tetragonal YC2 [I4/mmm]
functional: r2SCAN, with independent particles
extinction coefficient κ of the film at a wavelength of 193 nm: 0.68
n (film, λ = 193 nm): 1.99